Simulation summary

Within DFT-r2SCAN, Y2Ni3PdGa4 (space group P-4m2) is found to have a volume-normalised absorption cross-section of a small spherical particle in water over 400–700 nm of 23 μm²/μm³ and a volume-normalised absorption cross-section of a small spherical particle in water over 700–1350 nm of 5.3 μm²/μm³.